Simulation summary

When Al8C4S3O (R3m) is calculated with optB86b-vdW, the theoretical smallest direct gap is 0.402 eV.
We ran PET-OMat-S (machine-learned potential) on Sr2BaCl6 (P-6) (ε_biax = -4.5% in the (0001) plane) and found that its volume is 26.2 Å³ per atom.
When PbTi2CN2 (P3m1) (constrained to the Ti2NiCN2 lattice) is calculated with optB88-vdW (remark: doubtful), the density of states within about 0.2 eV of the Fermi level is 0.110 states/eV per atom.
When AlTlH4 (I4/mcm) (ε_biax = +3% in the (001) plane) is calculated with HSE06, the theoretical band gap is 0.86 eV.
We ran TPSS on Ag6CTe (P-6m2) and found that its density of states within about 0.2 eV of the Fermi level is 0.269 states/eV per atom.
When Bi4S3Te3 (Immm) (at 2 GPa) is calculated with PBE+D3(BJ), the density of states within about 0.2 eV of the Fermi level is 0.640 states/eV per atom.
When CoFeSr2O6 (Fm-3m) is calculated with LDA, the volume is 10.4 Å³ per atom.
We ran rev-vdW-DF2 on PbZnTe2 (P3m1) and found that its electron effective mass is 0.30 electron masses.
We ran PET-MAD-S 1.6 (machine-learned potential) on Li2SbNbO6 (R-3) and found that its lowest optical phonon at the zone centre (negative if imaginary) is 102.7 cm⁻¹.
When PbPt2O3 (Cmmm) is calculated with MACE-MPA-0 (machine-learned potential), the shear modulus (Hill average) is 24.35 GPa, the Young's modulus (Hill average) is 67.04 GPa, the Poisson's ratio (Hill average) is 0.377, the longitudinal speed of sound in a polycrystal is 3.319 km/s, the transverse speed of sound in a polycrystal is 1.477 km/s and the elastic Debye temperature is 196.9 K.
When MoWO6 (P4mm) (pressurized to 4.5 GPa) is calculated with PBE0@PBE, the theoretical band gap is 2.43 eV.
When 14H-silicon carbide (uniaxial strain ε = -0.8% along [11-20]) is calculated with PET-MAD-S 1.6 (machine-learned potential), the energy relative to the unstrained cell is 0.917 meV/atom and the uniaxial stress, positive in tension is -3.518 GPa.